DFT results

| compound | symmetry | case | theory | isotropic Migdal–Eliashberg critical temperature [K] |
|---|---|---|---|---|
| Mg6Rh5Au | No. 65 | - | isotropic Eliashberg theory in PBEsol | 0.0 |
| Ti3NbC | C2/m | - | isotropic Eliashberg theory in r2SCAN | 4.5 |
| ScTaC | Pmmn | - | isotropic Eliashberg theory in r2SCAN | 0.0 |
| LaRhCd3 | No. 11 | - | isotropic Eliashberg theory in r2SCAN | 0.2 |
| NiPt3Si4 | No. 11 | - | isotropic Eliashberg theory in r2SCAN | 0.1 |
| YMoN2 | Pnma | - | isotropic Eliashberg theory in r2SCAN | 0.0 |
| Ti8ON3 | No. 10 | spin-orbit: if heavy | isotropic Eliashberg theory in r2SCAN | 0.0 |
| ScZrN2 | R-3m | - | isotropic Eliashberg theory in PBEsol | 2.0 |
| Sc8C2N3 | C2/m | - | isotropic Eliashberg theory in PBEsol | 0.0 |
| Zr4Ga5 | I4/mmm | - | isotropic Eliashberg theory in r2SCAN | 0.6 |
| Ti2CN | R-3m | spin-orbit: if heavy | isotropic Eliashberg theory in r2SCAN | 2.0 |
| ScRhSi2 | Pnma | - | isotropic Eliashberg theory in r2SCAN | 0.0 |